First-principles data

polar orthorhombic (Pca21) ZrO2 with Sn on 6.25% of the cation sites and uncompensated vacancies on 1.56% of the O sites, stress-free, one quasi-random Zr30Sn2O63 cell; HSE06 (remark: not checked against measurements); εr^S (static, mean) 25.5; tr(ε∞)/3 4.75; static k value along the long a-axis at fixed strain 21.2; static dielectric tensor component ε22 at constant strain 26.9; εc at fixed strain (static, polar axis) 28.3
amorphous Si3N4 with surface densities of 4.3 NH2 and 4.3 NH per nm², bis(ethylcyclopentadienyl)ruthenium adsorbed on a full inhibitor layer of benzoic acid (bound by PhCOOH + NH2* → C7H5O2* + NH3; 4.3 per nm²), less one molecule per cell,, 1.16 nm² cell; rev-vdW-DF2//r2SCAN+rVV10 (remark: not checked against measurements; one patch of a glass that a learned potential made; the slab has a lower form); molecular adsorption energy (negative if bound) -0.71 eV
a shorted capacitor of polar (Pca21) HfO2 (001) between Rh(111) electrodes, 8 cation planes thick, fcc Rh strained to fit the film, abrupt single-domain model, polarization counted from cubic fluorite; r2SCAN+rVV10 (remark: not checked against measurements; the electrode is strained by up to 5.8%); film-center-to-bulk ratio of out-of-plane polarization 110 %
gaseous Ge(OH)2, name: dihydroxogermanium; CCSD(T)//ωB97X-D3(BJ) (remark: not checked against measurements); vertical ionisation energy (VIE) 10.36 eV; adiabatic ionization energy (AIE) 9.78 eV; adiabatic electron affinity 0.05 eV; anion VDE 0.54 eV
m-HfO2 (001) slab in vacuum (P21/c, 6 cation layers), 2×1 cell, bare, doped with 2 Gd for Hf and 1 O vacancy per 53 Å² cell, dopants in the middle layers; PBEsol on r2SCAN+rVV10 geometries (remark: not checked against measurements; the doped film is only metastable); energy of solution of bixbyite Gd2O3 with formation of monoclinic HfO2 0.790 eV per Gd; magnitude of the change in the vacuum-level step ΔE_vac due to doping 0.46 eV
the reaction CHC* → CH* + C* on Ru(0001) precovered with 3.9 N per nm², 1.02 nm² cell; harmonic transition-state theory on optB88-vdW//rev-vdW-DF2 (remark: the same calculation in rev-vdW-DF2 missed its lab check on clean surfaces' barriers; the layer rearranges into a higher form than its reference, and a lower one may exist; the search may have missed a lower arrangement of the layer); log10 of the rate constant of the forward reaction in s⁻¹ at 200 °C 0.4; log10 of the rate constant of the forward reaction in s⁻¹ at 300 °C 2.6; log10 of the rate constant of the forward reaction in s⁻¹ at 400 °C 4.1; log10(k_rev/s⁻¹) at 300 °C, per site at unit coverages 5.3
formation of SiF(OSiH3)3 and SiH3(NH2) from HF and Si(OSiH3)3(NHSiH3) in aqueous solution, undissociated molecules at 1 mol/L in pure water, no explicit solvent; ωB97M-V/C-PCM//B3LYP-D4 (remark: checked against only a few measurements); free-energy change ΔG from reactants to products at 25 °C -69.0 kJ mol⁻¹
a free-standing (111) film of 6 cation layers cut from polar orthorhombic (Pca21) Hf0.5Zr0.5O2, polar axis c, Hf and Zr in alternate planes, bare; r2SCAN+rVV10 (remark: not checked against measurements; includes the effect of the field from its faces' net charge); surface excess energy per unit area relative to the parent crystal, averaged over both sides 1.694 J/m^2; relative energy with the bulk monoclinic (P21/c) phase set to zero 438.6 meV per cation